SnPbSi2Ge4 (space group I-4), +2% biaxial strain in the (001) plane by r2SCAN → lattice constant a 6.002 Å, lattice constant c 11.45 Å, density 5.416 g/cm³, mean distance to the nearest neighbour 2.496 Å, shortest distance from Si to its first shell of neighbours 2.425 Å, longest distance from Si to its first shell of neighbours 2.437 Å
WVAs2Cl2 (space group P-6m2, #187) by PBE+D3(BJ) → density of states within about 0.2 eV of the Fermi level 0.611 states/eV per atom
L12 Fe3Ga, under uniaxial strain of +3% in the [001] direction by PBEsol (remark: doubtful) → density of states within about 0.2 eV of the Fermi level 0.451 states/eV per atom, spin polarisation near the Fermi level -32.82 %
ordered PbSe0.4Te0.6 (space group C2/m, #12), +1% biaxial strain in (001), no Poisson relaxation by LDA (remark: doubtful: the gap is so narrow that the bands may be inverted) → hole mass (harmonic mean over directions) 0.081 m_e